1. YPt₃(100)/Ba₃In₂O₆(001): r2SCAN+rVV10 (remark: this method failed a lab check: work of separation) work of separation 2.25 J/m²
2. Os(0001)/Re(0001): r2SCAN+rVV10 work of separation 7.03 J/m², shortest distance across 2.70 Å, contact potential 0.340 eV
3. KMgF₃(100)/Cu₂ZnSnS₄(001), coincidence cell 2: r2SCAN+rVV10 work of separation 0.563 J/m², shortest distance across 2.02 Å, interface dipole -0.128 eV
4. LuIr₂(110)/ScGe(001): r2SCAN+rVV10 work of separation 4.03 J/m², shortest distance across 2.42 Å, contact potential 0.898 eV
5. Al(110)/Ba₃V₂O₈(011̄2), coincidence cell 3: r2SCAN+rVV10 (remark: this method failed a lab check: work of separation) work of separation 0.841 J/m²
6. Cu₃Ge(100)/YFeO₃(110): r2SCAN+rVV10 (remark: this method failed a lab check: work of separation) work of separation 1.04 J/m²
7. Tl(101̄0)/Pt(100): r2SCAN+rVV10 work of separation 2.94 J/m², shortest distance across 2.75 Å, contact potential -2.26 eV
8. InBO₃(101̄1)/TeO₃(011̄2): r2SCAN+rVV10 work of separation 1.75 J/m², shortest distance across 1.91 Å, interface dipole -1.12 eV